DFT results

- In2Zn3Sr3 in Cmcm: r²SCAN indium electric field gradient (Vzz) -8.19 ×10²¹ V/m², In quadrupolar asymmetry parameter ηQ 1, absolute value of the nuclear quadrupole coupling constant of indium 153 MHz, highest In NQR frequency 23.3 MHz
- PdCr6S8 in R-3: r²SCAN chromium electric field gradient (Vzz) 1.90 ×10²¹ V/m², Cr quadrupolar asymmetry parameter ηQ 0.43, absolute value of the nuclear quadrupole coupling constant of chromium 6.89 MHz, highest Cr NQR frequency 3.55 MHz
- InY2C in P63/mmc: r²SCAN carbon electric field gradient (Vzz) 0.51 ×10²¹ V/m², C quadrupolar asymmetry parameter ηQ 0.00
- SnGa3Ag in P21/m: r²SCAN silver electric field gradient (Vzz) 2.63 ×10²¹ V/m², Ag quadrupolar asymmetry parameter ηQ 0.12, tin electric field gradient (Vzz) -2.31 ×10²¹ V/m², Sn quadrupolar asymmetry parameter ηQ 0.21